DFT results

crystal & symmetry & theory & density ρ [g cm⁻³] & average nearest-neighbour interatomic distance [Å] & length of lattice vector a [Å] & b lattice parameter [Å] & lattice constant c [Å] & mean bond length between the Ge site and its 6 nearest neighbours [Å] \\
\hline
Ge3N2O3 & Cmcm & PBEsol & 5.684 & 1.905 & 3.705 & 9.630 & 9.626 & 1.968 \\